Computed values

Crystal & System & Method & Remark & Result \\
\hline
Si(100)-(2×1), with one NH2 and one H on each dimer, and every NH2 on the same side of the row & surface Si atom (bonded to H and 2 Si, and to C of the adsorbate; 1.6 Å below the adsorbate-free surface's top heavy atom) beside reacted C2H4 (inserted into a surface Si-Si bond), coverage 0.85 per nm² & r2SCAN ΔSCF on r2SCAN+rVV10 geometries & other products may be lower & Si 2p3/2 core ionization energy (relative to the vacuum level of the surface with no adsorbate, calibrated using one experimental peak) 103.76 eV; silicon 2p3/2 core-electron binding energy shift (ΔCEBE) from the same level in the substrate 0.51 eV; Si 2p3/2 BE shift from the substrate line (initial-state part only) 0.03 eV; final-state relaxation term in BE(Si 2p3/2) − BE(substrate Si 2p3/2) 0.48 eV \\
α-cristobalite SiO2(101) with 4.9 F per nm² & surface Si atom (bonded to F and 3 O, and to N of the adsorbate; 1.2 Å below the adsorbate-free surface's top heavy atom) beside reacted Zr(NMe2)4 (split into C6H18FN3Zr (with F from the slab, on O and Si) and C2H6N (on Si)), coverage 0.61 per nm² & HSE06 ΔSCF on r2SCAN+rVV10 geometries & its lab check passed, but had no case like this; other products may be lower & Si 2p3/2 core ionization energy (relative to the vacuum level of the surface with no adsorbate, calibrated using one experimental peak) 109.56 eV; silicon 2p3/2 core-electron binding energy shift (ΔCEBE) from the same level in the substrate -0.28 eV \\